DFT results

zincblende SiGe (space group F4̄3m, cubic), Oᵢ–V_Ge, ordered alloy, total magnetic moment 1 μB for q = -1 and 0 μB for q = -2 | DFT-r2SCAN (remark: the same atoms are lower as another defect; such barriers missed their lab check, and real ones can be far lower) | classical electron-capture energy barrier from the crossing of the configuration-coordinate curves, initial charge -1: 0.00 eV | Marcus barrier height for electron trapping at the defect with charge -1: 0.00 eV | Marcus hole-capture barrier, q = -2: 0.54 eV